DFT results

Crystal & System & Theory & Remark & Thermodynamic transition level ε(+7/+5) relative to the valence band maximum of amorphous InGaZnO$_4$ [eV] \\
\hline
C_O + H near the interface of amorphous SiO$_2$ on amorphous InGaZnO$_4$ & 6.7 Å into the amorphous InGaZnO4 from interface 2 & HISS & one site in one model; a metastable level in HSE06; the glass itself may hold the carrier; the passivant doesn't stay bonded at the defect; a nearby site is lower; a lower state of another sort isn't counted; includes a wider rearrangement of the stack; an unsure charge correction; its depth differs with its charge; the same calculation in HSE06 missed its lab check & 3.26 \\